When C5 Ti1 W4 (space group Amm2, no. 38) is calculated with vdW-DF2, the mean atomic volume is 11.2 Å^3/atom.